Computed values

At the GGA-PBEsol level, BaPt2Zn2 (space group I4/mmm) (+1.12% shear strain between [100] and [001]) shows a calculated Eg of 0.0 eV.